DFT results

In2GaAlO6 [P-6m2], -2.25% biaxial strain in the (0001) plane, other dimensions held by MACE-MPA-0 (machine-learned potential) -> strain energy 15.32 meV atom⁻¹, mean biaxial stress (tension positive) -9.934 GPa
MgSc2GeO6 [P2_1/c], at 5 GPa by DFT (PBEsol) -> lowest q = 0 optical phonon frequency ν_opt (minus sign if imaginary) 106.6 cm^-1, relative permittivity ε_r (electronic contribution, averaged over directions) 4.593, zero-frequency electronic refractive index (directional average) 2.143
GeSi2O6 [C2], +1.2% uniaxial strain along [001] by rigid-ion Morse (force field) -> strain energy 0.442 meV atom⁻¹, uniaxial stress σ (positive in tension) 0.882 GPa
NbCoCu [Imma], -2.4% uniaxial strain along [001] by PET-OMat-S (machine-learned potential) -> strain energy 3.824 meV atom⁻¹, uniaxial stress σ (positive in tension) -3.712 GPa
CdMnTe2 [Cm] by DFT (PBEsol) -> cell parameter a 7.699 Å, unit-cell edge length b 4.513 Å, lattice parameter c 7.738 Å, volumetric mass density 5.531 g/cm³, avg. NN distance r_NN 2.704 Å, conventional unit cell angle β 109.4 deg
MgZn3O4 [P3m1], +2.4% biaxial strain in the (11-20) plane, other dimensions held by DFT (PBEsol) -> avg. NN distance r_NN 2.000 Å, minimum distance from Mg to its nearest neighbors 1.990 Å, distance from magnesium to the furthest atom in its first coordination sphere 2.026 Å
Cu2ZnGeTe4 [I-42m] by PET-OMat-S (machine-learned potential) (remark: without LO-TO splitting) -> highest phonon wavenumber at q = 0 (without LO–TO splitting) 213 cm^-1
Hg2SSe [Cm] by DFT (PBE) -> volume per atom 28.0 Å3/atom
alpha-LiAlO2 [R-3m] by DFT-LDA -> E_f -3.04 eV atom⁻¹ [measured: LiAlO2 (γ, P41212): formation enthalpy = -1188.7 kJ/mol (298.15 K, solution calorimetry)]
Co4GeSi3 [R3], +1% biaxial strain in the (0001) plane by DFT (PBEsol) -> volume per atom 11.1 Å3/atom
In2GaAlSe6 [Cm] by MACE-MPA-0 (machine-learned potential) -> Voigt–Reuss–Hill shear modulus 17.17 GPa, E_Hill 45.80 GPa, VRH Poisson's ratio 0.334, v_L (polycrystal) 3.627 km/s, S-wave velocity of the polycrystalline material 1.813 km/s, Debye temperature from elastic constants 205.9 K
Nb4VN5 [P-6m2] by DFT (PBEsol) -> cell parameter a 2.899 Å, lattice parameter c 14.05 Å, volumetric mass density 8.000 g/cm³, avg. NN distance r_NN 2.175 Å, minimum distance from Nb to its nearest neighbors 2.202 Å, distance from niobium to the furthest atom in its first coordination sphere 2.208 Å